## B6N6H10 (C2/c)
r2SCAN+rVV10 shifted to the HSE06 gap results
refractive index at 589 nm at 60° to the c axis: 1.52
n (λ = 589 nm, E at 26° to a): 1.73
refractive index n along [010] at λ = 589 nm: 1.76

## RbEuZrF7 (Cmcm)
r2SCAN shifted to the HSE06 gap results
refractive index along the a axis at 589 nm: 1.58
refractive index n along [010] at λ = 589 nm: 1.59
refractive index nc at 589 nm: 1.90

## RbZnPuTe3 (Cmcm)
r2SCAN+rVV10 shifted to the HSE06 gap results
refractive index along the a axis at 589 nm: 3.31
refractive index n along [010] at λ = 589 nm: 2.55
refractive index nc at 589 nm: 2.94

## TlAgNpBr6 (P-31c)
r2SCAN+rVV10 shifted to the HSE06 gap results
ordinary-ray index of refraction at a wavelength of 589 nm: 2.30
refractive index nc at 589 nm: 2.27